With DD-PBE0 on HSE06 geometries, we obtain for the point defect Co<sub>Sn</sub> in rutile tin dioxide (P4<sub>2</sub>/mnm, no. 136) (charge -1, spin 2, about D2h symmetry, nucleus: Sn with 6 O at 2.03 to 2.09 Å, 3.68 Å from the atom with the most spin, mean of 4 alike) (remark: the isotropic part lacks core polarization) a Fermi contact term of the ¹¹⁹Sn hyperfine interaction of -2.30 MHz and an anisotropic ¹¹⁹Sn hyperfine coupling constant b (A∥ = a + 2b) of -1.05 MHz.